Within r2SCAN, B2OS2 [Cmc21] (temperature: 300, grain: 20) is found to have a lattice thermal conductivity along c at 300 K by the Boltzmann equation in r2SCAN of 35.61 W/(m K). TiPdPb [F-43m] (temperature: 300) was studied in r2SCAN, where its lattice thermal conductivity along c at 300 K by the Boltzmann equation in r2SCAN equals 9.08 W/(m K). NaNbO2 [P63/mmc] (temperature: 300) was studied in r2SCAN, where its lattice thermal conductivity along c at 300 K by the Boltzmann equation in r2SCAN equals 8.78 W/(m K). wurtzite BeO (temperature: 300) was studied in r2SCAN, where its lattice thermal conductivity along c at 300 K by the Boltzmann equation in r2SCAN equals 373.05 W/(m K). As measured, it has a thermal conductivity of 250 W/(m K) (wurtzite, ceramic). RbNb3O8 [P21/m] (temperature: 300) was studied in r2SCAN, where its lattice thermal conductivity along c at 300 K by the Boltzmann equation in r2SCAN equals 1.78 W/(m K). Within r2SCAN, GaSbTe [Pnma] (temperature: 300) is found to have a lattice thermal conductivity along c at 300 K by the Boltzmann equation in r2SCAN of 2.07 W/(m K). Within r2SCAN, SnGe2O6 [P42/mnm] (temperature: 300, grain: 20) is found to have a lattice thermal conductivity along c at 300 K by the Boltzmann equation in r2SCAN of 28.01 W/(m K). Within r2SCAN+rVV10, Be2GeS4 [I-42m] (temperature: 300) is found to have a lattice thermal conductivity along c at 300 K by the Boltzmann equation in r2SCAN of 29.64 W/(m K).